| compound | symmetry | theory | result |
|---|---|---|---|
| BaSr3Pt2 | C2/m | r2SCAN+rVV10 | shear modulus 8.8 GPa; Young's modulus 23.1 GPa; Poisson ratio 0.30; density 5.55 g/cm³; hydrostatic bulk modulus 18.5 GPa; universal anisotropy index 0.71 |
| Ti5WSn2 | I4/mmm | r2SCAN meta-GGA | interband ε2 (3 eV) 18; interband ε2 (5 eV) 11 |
| MnScZr₂ | I4/mmm | r2SCAN meta-GGA | largest spin moment within a sphere 4.00 μB |
| rock-salt AsLa | Fm-3m | r2SCAN+rVV10 | permittivity at 633 nm (ε1) 8.2; permittivity at 633 nm (ε2) 8.6 |